Al2Ti in Cmmm, ideal stoichiometry, b axis longer than a axis | PBEsol + transition-state theory with r²SCAN vibrations (remark: the same calculation in r2SCAN missed its lab check on diffusion in compounds; a lower path may exist) | diffusion activation energy Q of Ti along [010] for net transport, not tracer diffusion, at 300 °C: 3.75 eV | base-10 logarithm of the net-transport diffusion coefficient of titanium along [010], as distinct from its tracer value, in cm²/s at 100 °C: -51.1 | base-10 logarithm of the net-transport diffusion coefficient of titanium along [010], as distinct from its tracer value, in cm²/s at 300 °C: -33.4 | base-10 logarithm of the net-transport diffusion coefficient of titanium along [010], as distinct from its tracer value, in cm²/s at 400 °C: -28.5